Simulation summary

[EAM (force field)] CoNiCu6 (Cmmm, no. 65): lowest optical-branch frequency at the BZ center (negative for an imaginary mode) = -76.85 cm⁻¹
[PET-OMAD-S (machine-learned potential)] Cs2CaPbBr6 (Fm-3m, no. 225): lowest optical-branch frequency at the BZ center (negative for an imaginary mode) = -30.36 cm⁻¹